With BEEF-vdW, we obtain for Ba6MgHf(BO3)6 in R-3 a net magnetic moment of 0.00 μB/atom.